Calculated properties

| Formula | Case | Theory | Remark | Initial-state O 1s binding-energy shift (relative to its element's mean in the defect-free film) [eV] | Initial-state O 1s binding-energy shift (relative to the same atom without the defect) [eV] |
|---|---|---|---|---|---|
| amorphous InGaZnO4 (a-InGaZnO4) | O atom (bonded to 2 In and 1 Ga; 2.29 Å from the defect) at interstitial H (charge +1; as a hydroxyl; nearest metals Zn at 2.2 Å, Zn at 2.4 Å, In at 2.5 Å, Ga at 2.7 Å and Ga at 2.8 Å) | DFT (r2SCAN) | not checked against measurements; a learned potential made the glass; without the cell's charged background, about 0.2 eV higher per unit of positive charge; with the core hole its sign may differ | -0.42 | -0.01 |